formula, symmetry, method, result
silver manganese indium selenide AgMn2InSe4, "I-42m, #121", r2SCAN+rVV10, root-mean-square displacement of selenium along the c axis at 298 K 0.135 angstrom; square root of the mean-square displacement (MSD) of Se along an axis normal to c at 298 K 0.132 angstrom
Cu2O3 (copper(III) oxide), "Fdd2, #43", r2SCAN meta-GGA, Cu a-axis RMS displacement at 298 K 0.063 angstrom; square root of the b-axis mean-square displacement of Cu at 298 K 0.061 angstrom; root-mean-square displacement of copper along the c axis at 298 K 0.080 angstrom; O a-axis RMS displacement at 298 K 0.074 angstrom; square root of the b-axis mean-square displacement of O at 298 K 0.078 angstrom; root-mean-square displacement of oxygen along the c axis at 298 K 0.087 angstrom